DFT results

Within HSE06-D3//r2SCAN+rVV10, EtOH adsorbed on hydroxylated monoclinic ZrO2(001), with 7.5 bridging OH per nm² (coverage 0.93 per nm², intact) (remark: not checked against measurements) is found to have an energy of adsorption, negative when adsorption is favorable of -1.07 eV.